Computed values

At the r2SCAN level, MgHf2Nb (space group P4/mmm) shows a colour CIELAB (L*) of 76, a colour CIELAB (a*) of -1, a colour CIELAB (b*) of 3 and a colour CIELAB (C*) of 3.

According to r2SCAN, Hf3Au2In3 (space group P-62m) has a colour CIELAB (L*) of 77, a colour CIELAB (a*) of 6, a colour CIELAB (b*) of 1 and a colour CIELAB (C*) of 6.

According to r²SCAN+rVV10, Cu2HgSnTe2Se2 (space group Fmm2) has a colour CIELAB (L*) of 63, a colour CIELAB (a*) of 0.00, a colour CIELAB (b*) of 1 and a colour CIELAB (C*) of 1.

At the r2SCAN level, Ba2Al3Si (space group Pmm2) shows a colour CIELAB (L*) of 69, a colour CIELAB (a*) of 3, a colour CIELAB (b*) of -6 and a colour CIELAB (C*) of 7.

According to r2SCAN, KPt4B4 (space group I4/m) has a colour CIELAB (L*) of 74, a colour CIELAB (a*) of -3, a colour CIELAB (b*) of -5 and a colour CIELAB (C*) of 6.

At the r2SCAN level, La2Rh3CuP4 (space group P-4m2) shows a colour CIELAB (L*) of 67, a colour CIELAB (a*) of 7, a colour CIELAB (b*) of -1 and a colour CIELAB (C*) of 7.

According to r2SCAN, Sc2Ni3IrSi4 (space group P-4m2) has a colour CIELAB (L*) of 74, a colour CIELAB (a*) of 1, a colour CIELAB (b*) of -1 and a colour CIELAB (C*) of 2.

According to r2SCAN, YCu12 (space group I4/mmm) has a colour CIELAB (L*) of 82, a colour CIELAB (a*) of 3, a colour CIELAB (b*) of 4 and a colour CIELAB (C*) of 5.

At the r2SCAN level, Ba4Bi3ScO12 (space group Im-3m) shows a colour CIELAB (L*) of 50, a colour CIELAB (a*) of -7, a colour CIELAB (b*) of 9 and a colour CIELAB (C*) of 11.

According to r2SCAN, La2MgAu4Ga3 (space group P-4m2) has a colour CIELAB (L*) of 80, a colour CIELAB (a*) of -4, a colour CIELAB (b*) of 14 and a colour CIELAB (C*) of 14.

According to r2SCAN, SrAgSn3 (space group Cmcm) has a colour CIELAB (L*) of 80, a colour CIELAB (a*) of -1, a colour CIELAB (b*) of -3 and a colour CIELAB (C*) of 3.

At the r2SCAN level, Ru2TaAl (space group P4/mmm) shows a colour CIELAB (L*) of 76, a colour CIELAB (a*) of -1, a colour CIELAB (b*) of -4 and a colour CIELAB (C*) of 4.

According to r2SCAN, ThCr2Si2-type KNi2Se2 has a colour CIELAB (L*) of 64, a colour CIELAB (a*) of -13, a colour CIELAB (b*) of -4 and a colour CIELAB (C*) of 14.

According to r2SCAN, Zr2Rh5Ga (space group Pbam) has a colour CIELAB (L*) of 79, a colour CIELAB (a*) of -1, a colour CIELAB (b*) of -1 and a colour CIELAB (C*) of 1.

At the r2SCAN level, Mg5In8Sn (space group I-4) shows a colour CIELAB (L*) of 91, a colour CIELAB (a*) of 1, a colour CIELAB (b*) of -1 and a colour CIELAB (C*) of 1.

At the r2SCAN level, PtCu6Au5 (space group Immm) shows a colour CIELAB (L*) of 83, a colour CIELAB (a*) of 0.00, a colour CIELAB (b*) of 9 and a colour CIELAB (C*) of 9.

According to r2SCAN, Hf6ZnSb2 (space group P-62m) has a colour CIELAB (L*) of 77, a colour CIELAB (a*) of 0.00, a colour CIELAB (b*) of 2 and a colour CIELAB (C*) of 2.

At the r²SCAN+rVV10 level, BaSrCu2Sb2 (space group P-3m1) shows a colour CIELAB (L*) of 75, a colour CIELAB (a*) of -4, a colour CIELAB (b*) of 6 and a colour CIELAB (C*) of 7.

According to r2SCAN, CoPd2Ag (space group R-3m) has a colour CIELAB (L*) of 81, a colour CIELAB (a*) of 1, a colour CIELAB (b*) of 1 and a colour CIELAB (C*) of 2.

According to r2SCAN, Ba2Mg3Zn6 (space group Cmmm) has a colour CIELAB (L*) of 84, a colour CIELAB (a*) of 0.00, a colour CIELAB (b*) of 3 and a colour CIELAB (C*) of 3.

At the r2SCAN level, LaMg5Ga3 (space group Cmcm) shows a colour CIELAB (L*) of 83, a colour CIELAB (a*) of 0.00, a colour CIELAB (b*) of -1 and a colour CIELAB (C*) of 1.

According to r2SCAN, BaInGa2Sn (space group Imm2) has a colour CIELAB (L*) of 82, a colour CIELAB (a*) of 0.00, a colour CIELAB (b*) of -3 and a colour CIELAB (C*) of 3.

According to r2SCAN, Y3ScAl8 (space group P3m1) has a colour CIELAB (L*) of 80, a colour CIELAB (a*) of 1, a colour CIELAB (b*) of 1 and a colour CIELAB (C*) of 1.

At the r2SCAN level, Cu5Ag2 (space group I4/mmm) shows a colour CIELAB (L*) of 87, a colour CIELAB (a*) of 3, a colour CIELAB (b*) of 6 and a colour CIELAB (C*) of 7.